Formula  Symmetry  System  Method  Remark  Result
TaWN2  P-6m2  -  r²SCAN+SOC  -  density of states within about 0.2 eV of the Fermi level 0.409 states/eV per atom; mean Fermi velocity 5.113 10⁵ m/s
AuSn4  -  (001)-oriented slab, about 10 Å thick  revPBE  -  density of states within about 0.2 eV of the Fermi level 0.471 states/eV per atom
monoclinic AgAl6  C2/m  -  PBE  -  density of states within about 0.2 eV of the Fermi level 0.374 states/eV per atom
epsilon-Ti2N  P42/mnm  -  PBE  -  density of states within about 0.2 eV of the Fermi level 0.493 states/eV per atom
trigonal TiNb2CN2  P-3m1  (10-10) facet, 10.7 Å film  LDA  -  density of states within about 0.2 eV of the Fermi level 0.424 states/eV per atom
tetragonal Ag2InN2I  I-4m2  (100) facet, 6.4 Å film  PBEsol  -  density of states within about 0.2 eV of the Fermi level 0.468 states/eV per atom
tetragonal Ti2AgIn  P4mm  (110) facet, 4.6 Å film  optB88-vdW  -  density of states within about 0.2 eV of the Fermi level 1.456 states/eV per atom
InSb  -  (100) film, about 12 Å thick  PBE  -  density of states within about 0.2 eV of the Fermi level 0.402 states/eV per atom
tetragonal Hf3TiCN3  P4mm  (110) facet, 4.5 Å film  r²SCAN+rVV10  doubtful  density of states within about 0.2 eV of the Fermi level 0.419 states/eV per atom
hexagonal TaPbSe2  P-6m2  (11-20) facet, 5.1 Å film  AM05  doubtful  density of states within about 0.2 eV of the Fermi level 0.566 states/eV per atom
ZnBi  Pbca  (010) surface, 12.2 Å film  WC  doubtful  density of states within about 0.2 eV of the Fermi level 0.103 states/eV per atom
TiSnS4  P2/m  -  vdW-DF  -  density of states within about 0.2 eV of the Fermi level 0.182 states/eV per atom
MnP-type NiSi  Pnma  (001) facet, 13.8 Å film  r²SCAN  -  density of states within about 0.2 eV of the Fermi level 0.389 states/eV per atom
orthorhombic TiPtSi2  Pmn21  (010) facet, 16.4 Å film  PBE  -  density of states within about 0.2 eV of the Fermi level 0.499 states/eV per atom
4H hexagonal Ag  -  (0001) facet, 16.3 Å film  PBE+D2  -  density of states within about 0.2 eV of the Fermi level 0.290 states/eV per atom
tetragonal CoNi2Si6  I4/mmm  -  r²SCAN  -  density of states within about 0.2 eV of the Fermi level 0.141 states/eV per atom
TiNbN2  I41/amd  (001) surface, 4.3 Å film  LDA  -  density of states within about 0.2 eV of the Fermi level 0.618 states/eV per atom
bcc Fe  Im-3m  (110) surface, 9.9 Å film  PBEsol  -  density of states within about 0.2 eV of the Fermi level 1.148 states/eV per atom; spin polarisation near the Fermi level 21.81 %; largest spin moment on one atom 2.427 μB
hexagonal NbAl  P-6m2  (11-20) facet, 10.3 Å film  rSCAN  doubtful  density of states within about 0.2 eV of the Fermi level 0.735 states/eV per atom
monoclinic TiMoGe2Si2  C2  (100) facet, 4.2 Å film  PBE  -  density of states within about 0.2 eV of the Fermi level 0.489 states/eV per atom
TiMoN2  P-3m1  (10-10) surface, 9.8 Å film  PBE  -  density of states within about 0.2 eV of the Fermi level 0.469 states/eV per atom
AlB2-type TaB2  -  (11-20) facet, 9.3 Å film  PBEsol  -  density of states within about 0.2 eV of the Fermi level 0.280 states/eV per atom
tetragonal TiMoN  I41md  (110) facet, 7.4 Å film  r²SCAN  -  density of states within about 0.2 eV of the Fermi level 0.738 states/eV per atom
hexagonal HfWN2  P-6m2  -  PBE  -  density of states within about 0.2 eV of the Fermi level 0.174 states/eV per atom; mean Fermi velocity 2.661 10⁵ m/s; shear modulus (Hill average) 195.1 GPa; Young's modulus (Hill average) 480.9 GPa; elastic constant C11 565.3 GPa; elastic constant C12 178.8 GPa
white tin (Sn)  -  (110) facet, 8.2 Å film  RPBE  doubtful: the k-mesh, or the interpolation on it, may be too coarse  density of states within about 0.2 eV of the Fermi level 0.716 states/eV per atom
Mn3Sn  -  (0001)-oriented slab, about 8 Å thick, with Ni for the outermost Mn  r²SCAN  -  density of states within about 0.2 eV of the Fermi level 0.539 states/eV per atom; spin polarisation near the Fermi level -2.91 %; largest spin moment on one atom 3.190 μB
trigonal AuCuSn2  P312  (11-20) facet, 11.0 Å film  r²SCAN+D3(BJ)-ATM+SOC  -  density of states within about 0.2 eV of the Fermi level 0.397 states/eV per atom
Ti5Nb  Cm  -  r²SCAN  -  density of states within about 0.2 eV of the Fermi level 1.115 states/eV per atom
WMoGe2Si2  -  (100) film, about 8 Å thick (on the ordered crystal's own axes), with Sn for the outermost Ge  PBE  -  density of states within about 0.2 eV of the Fermi level 0.590 states/eV per atom
orthorhombic TiNbAl4  Amm2  -  PBEsol  -  density of states within about 0.2 eV of the Fermi level 0.641 states/eV per atom
rock-salt InN  -  (001) facet, 20.9 Å film  PBEsol  -  density of states within about 0.2 eV of the Fermi level 0.048 states/eV per atom
orthorhombic NbWO4  Cmmm  -  PBEsol  -  density of states within about 0.2 eV of the Fermi level 0.484 states/eV per atom; shear modulus (Hill average) 125.1 GPa; Young's modulus (Hill average) 326.4 GPa; Poisson's ratio (Hill average) 0.305; longitudinal speed of sound in a polycrystal 7.308 km/s; transverse speed of sound in a polycrystal 3.871 km/s